First-principles data

compound  case  functional  remark  result
β-Ga2O3  N–Cl complex (N_O–Cl_O), charge +1, spin 1/2, on the O site with 3 Ga at a mean 1.91 Å and the O site with 3 Ga at a mean 1.87 Å, about C1 symmetry, nucleus: Ga with 3 O at 1.83 to 1.86 Å and 1 N at 1.90 Å, 1.9 Å from the atom with the most spin  HSE  -  quadrupole coupling eQVzz/h of ⁶⁹Ga 13.8 MHz; field-gradient asymmetry η 0.26; net spin on the atom (in its Voronoi cell) -0.002 electrons; net s spin on the atom (in its PAW sphere) -0.007 electrons; net p spin on the atom (in its PAW sphere) -0.010 electrons; net d spin on the atom (in its PAW sphere) 0.009 electrons
reaction Ir(C2H4)2(acac)* → Ir(CH3C(O)CC(CH3)O)(C2H4)2* + H* on Ir(111) precovered with 7.4 O per nm²  1.61 nm² cell, acac: acetylacetonate  rev-vdW-DF2  this method missed its lab check on clean surfaces' barriers; it binds differently on the clean surface  energy of the transition state less that on the clean surface, both relative to the gas 1.60 eV
α-cristobalite SiO2(101) with 4.9 single silanols per nm²  band of the O-H stretch of OH bonded to Hf and Si (one mode per cell) at the reacting site after the step Hf-O-H* + Ti(OMe)4 → Hf-O-Ti(OMe)3* + MeOH (earlier: HfCl4 binds at O-H and loses Cl as HCl, then H2O replaces the grafted group's Cl with OH, releasing HCl (three times)), 1.6 nm² cell  rev-vdW-DF2  not checked against measurements; the product may have lower forms  infrared intensity (per cell, field normal to the surface) 0.4 km/mol
ferroelectric orthorhombic HfO2  N–N complex (N_O–N_O), charge -1, spin 1/2, on the O site with 3 Hf at a mean 2.10 Å and the O site with 4 Hf at a mean 2.18 Å, about C1 symmetry, nucleus: Hf with 2 N at 2.10 to 2.15 Å and 5 O at 2.12 to 2.21 Å, 2.1 Å from the atom with the most spin  r2SCAN on HSE06 geometries  this charge is never the stable one; the electron may be partly the host's own; the isotropic part lacks core polarization  isotropic ¹⁷⁷Hf hyperfine coupling a -32.3 MHz; axial ¹⁷⁷Hf hyperfine coupling b (A∥ = a + 2b) -0.44 MHz